Simulation summary

LiNa2Sb3S6 [#10] by PET-MAD-S 1.6 (machine-learned potential) -> energy of formation -0.71 eV/atom
ZnSiPAs [R3m], -3% biaxial strain in the (0001) plane by GGA-PBE -> strain normal to the (0001) plane 1.655 %
Ge2O3 [Cmcm] by DFT-LDA -> hole mass (harmonic mean over directions) 1.536 m_e, shear modulus (Hill average) 61.18 GPa, Young's modulus (Hill average) 149.1 GPa, Poisson's ratio (Hill average) 0.219
AlGa2Sb3 [#119] by MACE-MPA-0 (machine-learned potential) -> lowest optical phonon at the zone centre (negative if imaginary) 56.61 cm⁻¹
Ni [P63/mmc], no spin by GGA-PBE -> density of states at the Fermi level 3.771 states/eV per atom, mean Fermi velocity 1.259 10⁵ m/s
Hf3Ti5N8 [P4/mmm] by BLYP (remark: doubtful: it includes the strain energy of another functional's geometry) -> energy of formation -1.64 eV/atom
NiCo8Mo [#156] by PET-OMat-S (machine-learned potential) -> volume 11.4 Å³/atom
Nb3CN2 [Pmmn], -3% biaxial strain in the (001) plane by DFT-LDA -> density of states within about 0.4 eV of the Fermi level 0.449 states/eV per atom
SnSi2O6 [#5] by GGA-PBE -> lattice constant a 9.363 Å, lattice constant b 4.963 Å, lattice constant c 5.765 Å, density 3.358 g/cm³, mean distance to the nearest neighbour 1.669 Å, β of the conventional cell 90.74 °
PdTh [#62], +1.5% biaxial strain in the (001) plane by r²SCAN -> longest distance from Th to its first shell of neighbours 3.167 Å, strain normal to the (001) plane -2.290 %
ordered Al0.5Ga1.5O3 [#8], -1% biaxial strain in the (010) plane by GFN1-xTB (tight binding) -> volume 10.9 Å³/atom
L12 Ni3Pt [Pm-3m] by GGA-PBE -> volume 12.2 Å³/atom